First-principles data

[DFT (PBEsol)] cubic Rh6Sc2B (space group Fm-3m, cubic), V_Rh^0, 36-atom simulation cell, with respect to the elemental phases: defect formation energy = 2.29 eV